Simulation summary

Task: estimate the DFT-LDA result for ordered Ga0.8Al0.2P [R3m, #160].
Answer: hole mass (harmonic mean over directions) 0.231 m_e, shear modulus (Hill average) 53.89 GPa, Young's modulus (Hill average) 134.8 GPa, elastic constant C11 171.4 GPa and elastic constant C12 54.46 GPa

Task: estimate the DFT (PBEsol) result for the (11-20) face of hafnium tantalum nitride HfTaN2 [P-6m2, #187] (9.0 Å thick).
Answer: surface energy 2.72 J/m²

Task: estimate the PBE0@PBE result for a neutral In-on-Ga antisite in a sheet of InGaSe2 (32-atom cell).
Answer: electron affinity 3.70 eV

Task: estimate the DFT-LDA result for an ultrathin sheet of ordered Sn0.375Ge0.625S0.375Se0.625 [Pm, #6] (number of layers: 2) (remark: doubtful).
Answer: electron affinity 4.31 eV

Q: What does DFT (PBEsol) give for the (110) face of RuCuAl2 intermetallic [P4/mmm, #123] (8.6 Å thick)?
A: The mean distance to the nearest neighbour is 2.531 Å, the distance between the film's outermost nuclei is 6.522 Å and the shortest distance between two atoms is 2.477 Å.

Q: What does mBJ give for scandium aluminate [C2/m, #12] (remark: doubtful)?
A: The hole mass (harmonic mean over directions) is 2.992 m_e.

Q: What does DFT (PBE) give for the (010) surface of BaNCSCl [P21/m] (9.1 Å film)?
A: The ionization potential is 5.71 eV.

Task: estimate the DFT (PBEsol) result for gallium tantalate [I-4m2, #119].
Answer: lattice constant a 3.820 Å, lattice constant c 10.02 Å, density 7.149 g/cm³, mean distance to the nearest neighbour 1.965 Å and mean distance from Ta to its 6 nearest neighbours 1.972 Å

Q: What does MACE-MPA-0 (machine-learned potential) give for ordered CdS0.5Se0.5 [P3m1, #156]?
A: The volume is 28.2 Å³ per atom.

Q: What does DFT (r2SCAN) give for a wurtzite Si0.5Ge0.5(11-20) slab [P63mc, #186] (H-terminated 9.9 Å slab)?
A: The electron affinity is 3.17 eV.

Task: estimate the DFT (PBE) result for Zr substituting for Ti in TiTaSi4 [C2] (1 in 5).
Answer: density of states within about 0.4 eV of the Fermi level 0.409 states/eV per atom

Q: What does TPSS give for ordered Zr1.5Hf0.5CrN3 [P-62m, #189] (remark: doubtful: it includes the strain energy of another functional's geometry)?
A: The energy of mixing from ZrHfN2 and ZrCrN2 in the P-6m2 structure is 1.419 meV/atom.

Task: estimate the PW91 result for a Ga atom occupying a Ge lattice site (site 1 of 3) in ordered Ge0.375Si0.625 [P1, #1] (1 in every 12 substituted).
Answer: calculated widest gap near the Fermi level 0.543 eV and calculated gap between filled and empty levels 0.000 eV

Q: What does DFT (PBEsol) give for a neutral Hf vacancy (site 1 of 3) in Hf5ZrC6 [C2/m] (24-atom cell)?
A: The density of states within about 0.4 eV of the Fermi level is 0.328 states/eV per atom.

Task: estimate the SevenNet-0 (machine-learned potential) result for Ba2Ca2Li3MgZn4 [Pm, #6].
Answer: shear modulus (Hill average) 6.98 GPa, Young's modulus (Hill average) 18.87 GPa, highest zone-centre vibration of the computed cell 292.8 cm⁻¹ and energy of mixing from BaCaMg2Zn2 and BaCaLi2Zn2 in the Amm2 structure -3.263 meV/atom

Q: What does SevenNet-0 (machine-learned potential) give for a neutral missing Ta atom (14-fold site) in Ta3V intermetallic [P2/m, #10] (-0.8% biaxial strain in the (001) plane (cubic {211}), 32-atom supercell, Ta-rich conditions)?
A: The defect formation energy is 2.10 eV.